{"formula": "Rh2Al3", "sg": "I4/mmm", "xc": "HSE06", "density of states within about 0.2 eV of the Fermi level [states/eV per atom]": 0.374}